DFT results

zinc-blende GeSi (F-43m), interstitial Ni by DD-RSH-CAM (remark: a lower state may be missing; less sure for a partly filled d or f shell; this method missed its lab check) -> charge-state transition level (0/+1) referenced to the VBM 0.98 eV, charge-state transition level (0/+1) under the CBM 0.03 eV
diamond cubic Si (Fd-3m), interstitial As by G₀W₀@r2SCAN + r2SCAN relaxation energies (remark: a lower state may be missing; not converged with the cell's size; not checked against measurements) -> charge-state transition level (0/+1) referenced to the VBM 0.57 eV, charge-state transition level (-1/0) referenced to the VBM 1.02 eV
ordered Ge0.25Si0.75 (P-4m2), interstitial zinc (Zn_i), an ordered alloy by hybrid DFT (HSE06) (remark: a lower state may be missing; this method missed its lab check) -> charge-state transition level (0/+1) referenced to the VBM 0.51 eV, charge-state transition level (0/+1) under the CBM 0.41 eV
alpha-alumina (R-3c), iron-for-aluminum substitution (FeAl), net spin 4 μB at charge -1 and 3 μB at charge -2 by DFT (r2SCAN) (remark: this method missed its lab check) -> charge-state transition level (-2/-1) referenced to the VBM 6.56 eV, charge-state transition level (-2/-1) under the CBM 0.59 eV
α-quartz SiO2 (P3221), P on O's site, net spin 0 μB at charge +3 and 1 μB at charge +2 by DFT (r2SCAN) (remark: it has rearranged away from the named sites; one charge is never the lowest (negative U); an unsure charge correction; this method missed its lab check) -> charge-state transition level (+2/+3) referenced to the VBM 0.27 eV, charge-state transition level (+2/+3) under the CBM 6.34 eV
indium gallium zinc oxide (R3m), interstitial hydrogen (H_i) by DD-RSH-CAM + a hydrogenic model with r2SCAN's band mass (remark: a lower state may be missing; the host's gap may be too wide; this method missed its lab check) -> charge-state transition level (0/+1) referenced to the VBM 4.44 eV, charge-state transition level (0/+1) under the CBM 0.03 eV
monoclinic hafnium oxide (P2_1/c), strontium-for-hafnium substitution complexed with interstitial hydrogen (Sr_Hf–H_i), net spin 0 μB at charge +1 and 1 μB at charge 0 by DD-r2SCAN (remark: one charge is never the lowest (negative U)) -> charge-state transition level (0/+1) referenced to the VBM 1.28 eV, charge-state transition level (0/+1) under the CBM 5.30 eV
cubic Y2O3 (Ia-3), Pd on Y's site, on the 8a site with 6 O neighbours at a mean 2.28 Å by hybrid DFT (HSE06) (remark: less sure for a partly filled d or f shell; the host's gap may be too narrow) -> charge-state transition level (0/+1) referenced to the VBM 2.20 eV, charge-state transition level (0/+1) under the CBM 3.46 eV, charge-state transition level (-1/0) referenced to the VBM 2.47 eV, charge-state transition level (-1/0) under the CBM 3.19 eV, charge-state transition level (-2/-1) referenced to the VBM 3.76 eV, charge-state transition level (-2/-1) under the CBM 1.90 eV